Compound; Case; Method; Remark; Energy measured from the phase-separated perovskites 0.5 SrHfO3 + 0.5 SrSnO3 [meV per formula unit]
perovskite cell of 8 SrHfO3 units with 4 of its hafnium atoms replaced by tin; quasi-random site occupation (one cell), zero-stress geometry; PBEsol; not checked against measurements; -36.1